Simulation summary

HSE06 run on hafnium dioxide (space group No. 29), complex of a zirconium-for-hafnium substitution and a vacancy on the oxygen sublattice (Zr_{Hf}–V_{O}), charge -1, spin 1/2, on the O site with 4 Hf at a mean 2.18 Å, about C1 symmetry, nucleus: Hf with 6 O at 2.04 to 2.22 Å, 3.36 Å from the atom with the most spin (remark: the electron may be partly the host's own) finished: N↑ − N↓ in the atom's Voronoi cell = 0.120 electrons, local s-channel spin population (PAW-sphere projection) = 0.002 electrons, Np↑ − Np↓ in the atom's PAW sphere = 0.003 electrons, d-orbital spin population in the atom's PAW sphere = 0.067 electrons